Sr3InCrO6 (space group R-3c) / r2SCAN+U and HSE06 / wavenumber of the highest-lying longitudinal polar phonon: 605 1/cm